* a shorted capacitor of polar (Pca21) Hf0.5Zr0.5O2 (001) between Mo(110) electrodes, 8 cation planes thick, ordered alloy, bcc Mo strained to fit the film, abrupt single-domain model, polarization counted from cubic fluorite, with Zr in place of all the outermost cations at its top interface: PBEsol on r2SCAN+rVV10 geometries (remark: not checked against measurements; such voltages were far off in lab checks, mostly with the wrong sign) top-minus-bottom electron barrier asymmetry at D = 0, expressed as a voltage 0.39 V